Computed values

DFT-r2SCAN gives an O atom (bonded to 1 In, 1 Ga and 2 Zn; 3.64 Å from the defect) at an O vacancy holding one H (charge +1; as H on metal; the missing O was bonded to 1 In, 1 Ga and 2 Zn; nearest metals Ga at 2.0 Å, Zn at 2.2 Å, Zn at 2.4 Å, In at 3.0 Å and Ga at 3.1 Å) in InGaZnO$_4$ with an amorphous structure (remark: not checked against measurements; a learned potential made the glass; without the cell's charged background, about 0.2 eV higher per unit of positive charge; with the core hole its sign may differ) an initial-state O 1s binding-energy shift (relative to its element's mean in the defect-free film) of 0.04 eV and an initial-state O 1s binding-energy shift (relative to the same atom without the defect) of 0.02 eV.
DFT-r2SCAN gives an O atom (bonded to 2 In, 1 Ga and 1 Zn; 3.91 Å from the defect) at an O vacancy (charge +2; the missing O was bonded to 1 In and 2 Ga; nearest metals Ga at 2.2 Å, In at 2.6 Å, Ga at 3.0 Å, Zn at 3.4 Å and In at 3.5 Å) in amorphous multicomponent oxide with In, Ga and Zn cations in a mole ratio of 1:3:2 (remark: not checked against measurements; a learned potential made the glass; includes a lasting rearrangement of the glass; without the cell's charged background, about 0.2 eV higher per unit of positive charge; with the core hole its sign may differ) an initial-state O 1s binding-energy shift (relative to its element's mean in the defect-free film) of 0.40 eV and an initial-state O 1s binding-energy shift (relative to the same atom without the defect) of -0.07 eV.
DFT-r2SCAN predicts that an O atom (bonded to 2 In and 2 Zn; 3.57 Å from the defect) at interstitial H (charge -1; as H on metal; nearest metals Ga at 1.6 Å, Zn at 2.1 Å, In at 3.1 Å, Zn at 3.2 Å and In at 3.3 Å) in amorphous multicomponent oxide with In, Ga and Zn cations in a mole ratio of 3:1:2 (remark: not checked against measurements; a learned potential made the glass; usually not the lowest form at this charge; includes a lasting rearrangement of the glass; without the cell's charged background, about 0.2 eV higher per unit of positive charge; with the core hole its sign may differ) has an initial-state O 1s binding-energy shift (relative to its element's mean in the defect-free film) of 0.10 eV and an initial-state O 1s binding-energy shift (relative to the same atom without the defect) of -0.08 eV.